DFT results

- PdRhMgY (space group F-43m, no. 216): r2SCAN meta-GGA average volume of yttrium atoms by Bader partitioning 13.9 Å^3, average volume of magnesium atoms by Bader partitioning 6.0 Å^3, average volume of rhodium atoms by Bader partitioning 27.1 Å^3, average volume of palladium atoms by Bader partitioning 25.4 Å^3
- SnAlCu₆ (space group P-6m2, no. 187): r2SCAN meta-GGA ε′(633 nm) -5.5, imaginary part of the dielectric function at 633 nm 4.3
- BaRhSi (space group P4/nmm): r²SCAN+rVV10 average volume of barium atoms by Bader partitioning 39.4 Å^3, average volume of rhodium atoms by Bader partitioning 20.1 Å^3, average volume of silicon atoms by Bader partitioning 23.2 Å^3
- NpNaH₂Cl₈ (space group P-1, no. 2): r²SCAN+rVV10 μ_Np 2.14 μB
- Ga₄Ru₄Sr₃ (space group I-43m, no. 217): r2SCAN meta-GGA ε′(633 nm) -7.4, imaginary part of the dielectric function at 633 nm 12
- Eu(BF4)Cl (space group Pmn21): r2SCAN meta-GGA Vzz(Eu) -4.51 ×10²¹ V/m², electric field gradient asymmetry η at the europium nucleus 0.19, unsigned quadrupole coupling constant (QCC) of Eu 98.5 MHz, highest NQR transition frequency for Eu 29.3 MHz, Vzz(B) -0.24 ×10²¹ V/m², electric field gradient asymmetry η at the boron nucleus 0.74
- Zn₃B₂O₆ (space group P-1, no. 2): r2SCAN meta-GGA n(Zn 3d) per atom summed over filled states 9.9, occupied Zn 3d band center relative to the valence band maximum -4.24 eV, n(B 2p) per atom summed over filled states 1.0, occupied B 2p band center relative to the valence band maximum -4.81 eV, n(O 2p) per atom summed over filled states 5.2, occupied O 2p band center relative to the valence band maximum -3.29 eV
- HgC12N6H8Br2 (space group P-1): r²SCAN+rVV10 B/G 2.74, longitudinal wave speed cL 2.68 km/s, transverse elastic wave velocity vt 1.33 km/s, average speed of sound 1.49 km/s, Debye temperature 193 K, minimal lattice thermal conductivity (k_min) 0.56 W m⁻¹ K⁻¹
- Ba2PtBi5 (space group I4mm): r²SCAN+rVV10 electronic DOS at the Fermi energy 0.38 per eV per atom
- Pt₃NiSi₄ (space group P2₁/m, no. 11): r2SCAN meta-GGA ħω_p 4.37 eV, rms Fermi velocity ⟨v_F²⟩^(1/2) 6.47 ×10⁵ m/s, λ × ρ0 17.4 ×10⁻¹⁶ Ω m², ωp,min 3.70 eV, maximum plasma frequency 4.77 eV, ρ × λ (best axis) 13.6 ×10⁻¹⁶ Ω m²
- SmRhBi (space group Pnma): r2SCAN meta-GGA bare conduction-electron plasma energy Ep 3.45 eV, lowest bare plasma energy over all polarisations 3.03 eV, lowest plasmon energy 13.62 eV, total solar absorptance of an opaque surface 53 %, visible transmittance T_vis at a film thickness of 10 nm 31 %, width of the hyperbolic frequency range 0.00 eV
- MoBa₃N₄ (space group Pbca, no. 61): r2SCAN meta-GGA dNN(Mo–N) 1.85 Å, dNN(Ba–N) 2.68 Å
- Gd2PdSi3 (space group P6/mmm): r2SCAN meta-GGA ε′(633 nm) 7.7, imaginary part of the dielectric function at 633 nm 21
- MnMo₄Ta₅ (space group P4/mmm, no. 123): r2SCAN meta-GGA Vzz(Mn) -3.39 ×10²¹ V/m², electric field gradient asymmetry η at the manganese nucleus 0.00, unsigned quadrupole coupling constant (QCC) of Mn 27.0 MHz, highest NQR transition frequency for Mn 8.11 MHz
- Na4HgSb2 (space group R-3m): r²SCAN+rVV10 effective mass of electrons 0.60 mₑ
- In₃Co₂La₃ (space group P-62m, no. 189): r2SCAN meta-GGA (remark: With all its spins parallel, the crystal lies 35 meV per spin above this order in r2SCAN, which is far more than in the model. So its spins don't follow the model, and none of these values can be relied on) mean combined spin moment of each Co atom and the polarization it induces 1.23 μB